Calculated properties

(001)-oriented rock-salt MgO/ZnO superlattice, repeated bilayers of 2 and 2 cation planes, free of stress, P4/nmm symmetry, pseudocubic axes chosen so that a ≤ b by DFT (LDA) (remark: not checked against measurements) -> lattice constant a 4.194 Å, cell parameter along the b axis 4.194 Å, unit-cell dimension c 4.186 Å, V/f.u. 18.41 Å^3
wurtzite Zn₀.₆₇Mg₀.₃₃O:Ga with 4.17% cation-site substitution and 2.08% of cation sites vacant for charge compensation, zero stress, one Zn₂₉Mg₁₆Ga₂O₄₈ special quasirandom structure (SQS) by DFT-r2SCAN (remark: not checked against measurements) -> a 3.249 Å, cell length c 5.165 Å
a (111) superlattice of perovskite SrTiO3 and BaZrO3, 2 and 2 cation planes in turn, stress-free, space group P1, pseudocubic axes a ≤ b ≤ c by DFT-PBEsol (remark: not checked against measurements) -> lattice constant a 4.036 Å, cell parameter along the b axis 4.038 Å, unit-cell dimension c 4.046 Å, V/f.u. 65.94 Å^3, average cation–anion–cation bond angle between linked octahedra 170.9 °, maximum deviation of the cell angles from 90° 0.1 °
(Sr, Ge) co-doped layered hexagonal GaN with 4.17% Sr and 4.17% Ge on the cation sites, layers held flat, zero stress, one Ga₄₄Sr₂Ge₂N₄₈ special quasirandom structure (SQS) by r2SCAN+rVV10 (remark: not checked against measurements) -> a 3.342 Å, cell length c 4.707 Å
B3-type AlN with Sb at 8.33% cation-site occupancy, zero stress, one Al₄₄Sb₄N₄₈ special quasirandom structure (SQS) by DFT-r2SCAN (remark: not checked against measurements) -> a 4.432 Å
(Zn, Ti) co-doped layered hexagonal AlN with 16.7% Zn and 16.7% Ti on the cation sites, layers held flat, -1% biaxial strain relative to the wurtzite phase's (0001) plane, one Al₃₂Zn₈Ti₈N₄₈ SQS cell by r2SCAN+rVV10 (remark: not checked against measurements) -> a 3.132 Å, cell length c 4.571 Å
polar orthorhombic (Pca21) Hf₀.₂₅Zr₀.₇₅O₂ with Mg on 6.25% of the cation sites and compensating vacancies on 3.12% of the O sites, zero stress, one Zr₂₃Hf₇Mg₂O₆₂ special quasirandom structure (SQS) by DFT-HSE06 (remark: not checked against measurements) -> a 5.232 Å, unit-cell edge b 5.057 Å, cell length c 5.090 Å
wurtzite Zn₀.₆₇Mg₀.₃₃O:Ga with 8.33% cation-site substitution and 4.17% of cation sites vacant for charge compensation, zero stress, one Zn₂₆Mg₁₆Ga₄O₄₈ special quasirandom structure (SQS) by DFT-r2SCAN (remark: not checked against measurements) -> a 3.251 Å, cell length c 5.115 Å
zinc blende ZnO with Se on 2.08% of the anion sites, stress-free, Zn48O47Se cell by DFT (LDA) (remark: not checked against measurements) -> a 4.511 Å
(Zn, Ge) co-doped layered hexagonal AlN with 8.33% Zn and 8.33% Ge on the cation sites, layers held flat, zero stress, one Al₄₀Zn₄Ge₄N₄₈ special quasirandom structure (SQS) by r2SCAN+rVV10 (remark: not checked against measurements) -> a 3.296 Å, cell length c 4.220 Å
polar orthorhombic (Pca21) HfO₂ with Al on 6.25% of the cation sites and H on 3.12% of the anion sites, zero stress, one Hf₃₀Al₂O₆₂H₂ special quasirandom structure (SQS) by DFT-PBEsol (remark: not checked against measurements) -> a 5.228 Å, unit-cell edge b 4.991 Å, cell length c 5.005 Å
titanium aluminide (P4/mmm), L1_0 ordered structure by RPBE -> lattice constant a 4.024 Å, cell length c 4.104 Å